DFT results

crystal	functional	remark	result
isolated Au adatom at the A step of stepped Co(0001) (square microfacet)	RPBE	-	minimum Co distance at the step's foot 2.65 Å; AIM atomic charge at the step's foot -0.42 e; absolute value of the Hirshfeld magnetic moment at the step's foot 0.12 μB
isolated Ru adatom on one Co layer pseudomorphic with Cu(100)	GGA-PBEsol	the added element's arrangement is assumed	shortest adatom–Co bond length at the saddle point of the hop with the lowest activation energy 2.20 Å; saddle-point height over the outermost atom of the clean surface, lowest-energy hopping path 1.50 Å; Bader charge at the saddle point of the lowest-barrier hop -0.08 e; unsigned Hirshfeld spin moment of the adatom in the transition state for the easiest hop 1.90 μB